Task: estimate the r²SCAN+rVV10 result for NbTeSe (R3m, no. 160).
Answer: electrons per atom (filled shells, Se 4p) 4.3 and band centre from the Fermi level (filled shells, Se 4p) -3.30 eV

Task: estimate the DFT (r2SCAN) result for BiCrS2 (R-3m).
Answer: electrons per atom (filled shells, S 3p) 4.7 and band centre from the Fermi level (filled shells, S 3p) -3.63 eV

Task: estimate the r²SCAN+rVV10 result for C4H14Na2O9S4 (Pc).
Answer: electrons per atom (filled shells, S 3p) 2.7 and band centre from the valence band top (filled shells, S 3p) -3.60 eV

Q: What does DFT (r2SCAN) give for CsRbCN$_{2}$ (Cm, no. 8)?
A: The electrons per atom (filled shells, N 2p) is 4.1 and the band centre from the valence band top (filled shells, N 2p) is -2.51 eV.